Formula; Symmetry; Theory; Crystal density [g/cm³]; ΔE vs. competing phases [meV per atom]; Crystal binding energy relative to isolated atoms [eV/atom]; Electronic DOS g(EF) [per eV per atom]
TiCo2Be; Fm-3m; r2SCAN meta-GGA; 6.82; -43; 4.83; 0.08
Ta3Co20B6; Fm-3m; r2SCAN meta-GGA; 10.21; 33; 5.59; 0.65